First-principles data

[r2SCAN] AgAu₈Pd₂, slab cut parallel to the (110) plane, film thickness ~8 Å, plane indexed on the ordered lattice, Ni replacing the outermost Au atoms (remark: doubtful): WF = 4.83 eV